First-principles data

formula, symmetry, method, formation energy per atom [eV atom⁻¹]
Sc3P, Cmcm, r2SCAN, -0.9
trigonal Ti₃CN, "P3m1, #156", r²SCAN+rVV10, -1.3